a single Si adatom on Al(100) was studied in RPBE (remark: the same calculation in r2SCAN+rVV10 missed its lab check on barriers; may be too low, as the atom has already sunk at this saddle), where its activation energy for adatom exchange with a surface atom equals 0.404 eV.
Within GGA-PBEsol, a single W adatom on one layer of pseudomorphic Au on Ru(0001) (remark: not checked against measurements; the adatom is metastable, as it's lower once it enters or rearranges the surface; functionals disagree on its spin; the added element's arrangement is assumed) is found to have an activation energy for adatom exchange with a surface atom of 0.443 eV.